Calculations on MgScZr$_2$C (space group P4/mmm) with HSE06 hybrid DFT yield a density of states within about 0.4 eV of the Fermi level of 0.409 states/eV per atom. With HSE06 hybrid DFT, we obtain for a thin film exposing the (101) face of Nb$_2$Co (around 10 angstroms thick, outermost cobalt swapped out for manganese) a work function of 4.17 eV. Calculations on a two-dimensional structure of MgVI$_4$ (space group P2/m) (layer count 1) with HISS yield an electron effective mass of 0.33 electron masses. With GGA-PBEsol, we obtain for MgSc$_6$Sn (space group P$\bar{6}$m2) a formation energy of -0.24 eV per atom. Calculations on a neutral cobalt-on-aluminum antisite (11-fold site) in Sc$_3$Co$_2$Al$_4$ (space group P$\bar{6}$) (27-atom cell, chemical potentials of the pure elements) with SOGGA (remark: doubtful: it includes the strain energy of another functional's geometry) yield a formation energy of 0.91 eV. With r2SCAN+D3(BJ), we obtain for HfMo$_2$O$_8$ (space group C2/m) a volume of 14.4 Å³ per atom. With vdW-DF2, we obtain for the (110) surface plane of Pt$_4$Sn (space group I4/m) (8.9 Å slab) a density of states within about 0.2 eV of the Fermi level of 0.797 states/eV per atom. With AM05, we obtain for the (10-10) surface of LaCuIn (space group P-62m) (6.4 Å film) a density of states within about 0.2 eV of the Fermi level of 0.974 states/eV per atom. Calculations on the (11$\bar{2}$0) surface plane of V$_4$SnC$_2$Se (space group P$\bar{6}$m2) (4.6 Å slab) with HSE06 hybrid DFT yield a density of states within about 0.2 eV of the Fermi level of 0.328 states/eV per atom. Calculations on Y$_2$ScTi$_3$Pt$_3$ (space group Amm2) with r2SCAN meta-GGA yield a volume of 19.9 Å³ per atom. With PET-OMAD-S (machine-learned potential), we obtain for the (100) surface plane of HfRuSi (space group Pnma) (6.4 Å slab) a surface energy of 2.60 J/m². Calculations on the (10$\bar{1}$0) surface plane of Y$_2$RhGa$_3$ (space group P6$_3$/mmc) (9.4 Å slab) with GGA-PBEsol yield a surface energy of 1.22 J/m². Calculations on a neutral native yttrium interstitial in RbYIn$_2$I$_6$ (space group R3) (30-site supercell) with MVS yield a net spin moment of the cell of 1 μB and a largest spin moment on one atom of 0.290 μB. With PBEsol+DMFT, we obtain for the (001) surface plane of ScFe$_4$P$_2$ (space group P4$_2$/mnm) (5.3 Å slab) a largest lasting moment of a d shell in the paramagnet of 1.714 μB, a largest instantaneous moment of a d shell of 2.289 μB and a mass enhancement of the quasiparticles of 3.270. With HSE06 hybrid DFT, we obtain for a thin film exposing the (10$\bar{1}$0) face of NaSrBi (about 7 Å thick, orientation given in the ordered crystal's axes, with calcium in place of the outermost strontium) an ionization energy of 3.70 eV. With GGA-PBEsol, we obtain for the (100) surface of K2HgGeSe4 (space group I-42m) (4.0 Å film) an electron affinity of 3.41 eV. Calculations on a neutral lanthanum-on-ruthenium antisite in LaNiRuGe$_2$ (space group I$\bar{4}$m2) (25-atom cell, chemical potentials of the pure elements) with vdW-DF-C09 (remark: doubtful: it includes the strain energy of another functional's geometry) yield a formation energy of 1.54 eV. Calculations on MoCr4 (space group I4/m) with BEEF-vdW yield a density of states within about 0.2 eV of the Fermi level of 0.754 states/eV per atom. Calculations on the (110) surface of Zr2CoGe (space group P21/m) (9.0 Å film) with HSE06 hybrid DFT yield a work function of 4.46 eV. With mBEEF, we obtain for HfNi$_4$Si$_2$ (space group P4$_2$/mnm) a density of states within about 0.4 eV of the Fermi level of 0.719 states/eV per atom. With GGA-PBEsol, we obtain for AlGaP$_2$Te$_4$Se$_4$ (space group P1) a formation energy of -0.15 eV per atom. With r2SCAN meta-GGA, we obtain for the (10$\bar{1}$1) surface plane of AlB2-type VB$_2$ (7.8 Å slab) a mean distance to the nearest neighbour of 1.871 Å, a distance between the film's outermost nuclei of 6.450 Å and a shortest distance between two atoms of 1.665 Å. Calculations on manganese at the nickel position (next to 4 Ir and 8 Ni) in IrRhNi$_2$ (space group P4mm) (1 out of 16) with MACE-MPA-0 (machine-learned potential) yield a substitution energy of -0.53 eV. Calculations on a neutral tin vacancy defect in SnCo$_3$Ge$_2$ (space group P6/mmm) (36-site supercell) with SOGGA yield a density of states within about 0.4 eV of the Fermi level of 0.748 states/eV per atom, a spin polarisation near the Fermi level of -18.77 %, a net spin moment of the cell of 2.679 μB and a largest spin moment on one atom of 0.503 μB.